[rev-vdW-DF2] cyclo[C(CH2CH3)(SiCl3)CHCHCHCH]* → EtCp* + SiCl3* on Ni/Si-terminated NiSi(111) (remark: not checked against measurements): energy of reaction with all species adsorbed separately = -1.23 eV